First-principles data

r²SCAN+U predicts that tetragonal MnO (I-4m2) has a mass density of 4.46 g/cc. Measurements on MnO (manganosite, Fm-3m) find a density of 5.4 g/cm³. DFT-PBE gives RbWF7 (P63mc) a mass density of 2.65 g/cc, an energy relative to the most stable decomposition products of 17 meV atom⁻¹ and a crystal binding energy relative to isolated atoms of 4.70 eV/atom.